Simulation summary

monoclinic ZrO₂ (P2₁/c, no. 14), calcium–silicon defect pair (Ca_Zr–Si_Zr), charge -1, spin 1/2, about C1 symmetry, nucleus: Zr with 7 O at 2.03 to 2.24 Å, 2.22 Å from the atom with the most spin / HSE (remark: this charge is never the stable one; the isotropic part lacks core polarization) / axial ⁹¹Zr hyperfine coupling b (A∥ = a + 2b): 0.42 MHz
ordered Hf₀.₅Zr₀.₅O₂ (Pc, no. 7), fluorine–gallium defect pair (F_O–Ga_Hf), polar orthorhombic phase, Hf and Zr in alternate (001) planes, charge -1, spin 1/2, on the O site with 2 Hf and 1 Zr at a mean 2.11 Å, about C1 symmetry, nucleus: Zr with 7 O at 2.01 to 2.30 Å, 3.45 Å from the atom with the most spin / HSE (remark: this charge is never the stable one; the isotropic part lacks core polarization) / axial ⁹¹Zr hyperfine coupling b (A∥ = a + 2b): -0.81 MHz
alpha-quartz SiO₂ (P3₂21, no. 154), zirconium–potassium defect pair (Zr_Si–Kᵢ), charge 0, spin 1/2, about C1 symmetry, nucleus: Zr with 4 O at 1.98 to 2.03 Å, part of the defect and with the most spin / DD-PBE0 on HSE06 geometries (remark: hardly checked against measurements for such a metal; this charge is never the stable one; the orbital term is left out, and may be large; the isotropic part lacks core polarization) / axial ⁹¹Zr hyperfine coupling b (A∥ = a + 2b): -4.18 MHz
beta-Ga2O3 (C2/m), Zr on Ga's site next to interstitial O, charge 0, spin 1/2, on the Ga site with 6 O at a mean 2.00 Å, about C1 symmetry, nucleus: Zr with 7 O at 2.05 to 2.24 Å, part of the defect, 2.08 Å from the atom with the most spin / DD-PBE0 on HSE06 geometries (remark: this charge is never the stable one; the isotropic part lacks core polarization) / axial ⁹¹Zr hyperfine coupling b (A∥ = a + 2b): -0.70 MHz
baddeleyite-type HfO₂, titanium–zirconium defect pair (Ti_Hf–Zr_Hf), charge +1, spin 1/2, about C1 symmetry, nucleus: Zr with 7 O at 2.03 to 2.24 Å, part of the defect, 2.24 Å from the atom with the most spin / HSE (remark: hardly checked against measurements for such a metal; the isotropic part lacks core polarization) / axial ⁹¹Zr hyperfine coupling b (A∥ = a + 2b): 0.48 MHz